Crystal & Functional & Remark & E − E(Pca21) [meV atom⁻¹] \\
\hline
anatase HfO2 & DFT-PBE & doubtful: it includes the strain energy of another functional's geometry & -5.12 \\